Li diffusion within the Σ5 symmetric tilt grain boundary with (310) boundary plane and [001] tilt axis in fcc Rh by RPBE (remark: the same calculation in r2SCAN missed its lab check; may depend on the cell's width) => migration barrier of the Li interstitial or interstitialcy (along [001]) 1.44 eV, migration barrier of the Li interstitial or interstitialcy (along [1-30]) 0.99 eV